zinc-blende AlP (F-43m), Ge on Al's site, charge +1, no free-carrier scattering, 1e20 defects/cm³
functional: PBEsol (partly with r2SCAN force constants) + T-matrix and Boltzmann transport
remark: the same calculation in r2SCAN missed its lab check on dopants that give free carriers; the defect's scattering is probably a little low
mean phonon-defect scattering rate (1 THz): 0.14 ns⁻¹
mean phonon-defect scattering rate (1.5 THz): 0.85 ns⁻¹
mean phonon-defect scattering rate (2 THz): 3.7 ns⁻¹
mean phonon-defect scattering rate (3 THz): 45 ns⁻¹
mean phonon-defect scattering rate (4 THz): 49 ns⁻¹
mean phonon-defect scattering rate (6 THz): 23 ns⁻¹

reaction Ni(CH2CHCH)(Cp)* → Ni(Cp)* + CH2CHCH* on Al/Ni-terminated NiAl(110)
functional: harmonic transition-state theory on RPBE//rev-vdW-DF2
log10 of the forward rate constant in s⁻¹ (200 °C): 11.4
log10 of the forward rate constant in s⁻¹ (300 °C): 11.6
log10 of the forward rate constant in s⁻¹ (400 °C): 11.7
log10 of the backward rate constant in s⁻¹ (300 °C, per site at unit coverages): 9.1

low-density a-InGaZnO4 (ρ = 5.53 g/cm³), Ga atom (bonded to 4 O; 3.95 Å from the defect) at interstitial H (charge -1; as H on metal; nearest metals Zn at 1.8 Å, In at 1.9 Å, Zn at 2.5 Å, Ga at 2.8 Å and In at 3.1 Å)
functional: r2SCAN
remark: such values missed their lab check; a learned potential made the glass; usually not the lowest form at this charge
quadrupole coupling C_Q of ⁷¹Ga: -12.0 MHz
field-gradient asymmetry η: 0.72

porous OSG low-k dielectric (SiCOH) with Si:CH3 = 3:2 (represented by Si27C18O45H54), one N2 molecule
functional: transition-state theory on rev-vdW-DF2 on r2SCAN+rVV10 geometries
remark: not checked against measurements; the glass is a bond-switching model; may be far too high, as there is hardly a barrier; uncertain by an order of magnitude or more; a real film may be far more permeable; in some cells a lower path may be missing, or the top is approximate, as no saddle converged, or what the saddle joins is unconfirmed
log10 of the permeability in mol/(m s Pa) (dilute gas, 25 °C, median over 5 cells): -11.5
log10 of the permeability in mol/(m s Pa) (dilute gas, 200 °C, median over 5 cells): -12.0
log10 of the permeability in mol/(m s Pa) (dilute gas, 400 °C, median over 5 cells): -12.2

clean (110) surface of InP, O atom (bonded to H and C; donating an H bond to O) of intact adsorbed acetylacetone (enol), at a coverage of 0.68/nm²
functional: PBEsol ΔSCF on r2SCAN+rVV10 geometries
remark: not checked against measurements; less sure, as electrons probably drifted into a level that the hole pulls down
core-level O 1s binding-energy shift (relative to O bonded to H and C in gaseous Hacac): -0.28 eV

P21/c monoclinic phase of ZrO2 with Y dopants on 6.25% of cation sites and Ta co-dopants on 6.25%, +2% biaxial strain relative to the polar phase's (001) plane, lowest-energy orientation for this phase, one Zr28Y2Ta2O64 SQS cell
functional: r2SCAN+rVV10
mean Bader charge of Y: 2.24 e
mean Bader charge of Zr: 2.68 e
mean Bader charge of Ta: 3.04 e
mean Bader charge of O: -1.34 e

antipolar Pbca phase of Hf0.5Zr0.5O2 with 6.25% Si substitution on the cation sublattice, +2% biaxial strain relative to the polar phase's (001) plane, lowest-energy orientation for this phase, one Hf15Zr15Si2O64 SQS cell
functional: LDA
remark: not checked against measurements
shortest edge of the pseudocubic cell: 4.868 Å
middle edge of the pseudocubic cell: 5.079 Å
longest edge of the pseudocubic cell: 5.331 Å

amorphous Al2O3 with 7.2 OH per nm², surface Al atom (bonded to 5 O, and to N of the adsorbate; 1.8 Å below the adsorbate-free surface's top heavy atom) beside intact adsorbed HNEt2, coverage 0.90 per nm²
functional: r2SCAN ΔSCF on r2SCAN+rVV10 geometries
remark: one small patch, and a learned potential made the glass; the surface is metastable, as it has a lower form; its calibration, in a metal, may not carry over
core-level Al 2p3/2 binding energy (from the vacuum level of the adsorbate-free surface, calibrated to one measured line): 79.78 eV

e + SiCl(NH3) → Cl + Si(NH3)+ + 2e (dissociative ionization, gas phase)
functional: ωB97M-V//ωB97X-D3(BJ)
remark: not checked against measurements
thermochemical threshold energy at 0 K: 10.67 eV

aqueous reaction between the OH⁻ anion and SiH(SiH3)2-H (a cluster analogue of silicon) that breaks the Si–H bond, associative attack at 1 molar etchant, with 4 more water molecules included explicitly
functional: ωB97M-V/C-PCM//B3LYP-D4
remark: this method missed its lab check
Gibbs energy of the reactant complex relative to the separated reactants (25 °C): 37.4 kJ/mol
Gibbs energy of the first transition state relative to the separated reactants (Si-O forms, 25 °C): 41.9 kJ/mol
Gibbs energy of the first intermediate relative to the separated reactants (adduct, 25 °C): 35.1 kJ/mol
Gibbs energy of the second transition state relative to the separated reactants (Si-H breaks, 25 °C): 69.0 kJ/mol
Gibbs energy of the second intermediate relative to the separated reactants (with the bond broken and a new group on the center, 25 °C): 58.4 kJ/mol
Gibbs energy of the product complex relative to the separated reactants (25 °C): -56.9 kJ/mol

gas-phase dissociative ionization e⁻ + SiPh(OMe)3 → Si(OMe)3⁺ + Ph + 2 e⁻
functional: PBE0-D3(BJ)//ωB97X-D3(BJ)
remark: not checked against measurements
thermochemical threshold energy at 0 K: 10.58 eV

gaseous Fe(CO)4(PH3), name: tetracarbonyl(phosphine)iron
functional: B2GP-PLYP-D3(BJ)//ωB97X-D3(BJ)
remark: not checked against measurements; spin-contaminated
anion vertical detachment energy (the anion is in loosely held pieces): 2.57 eV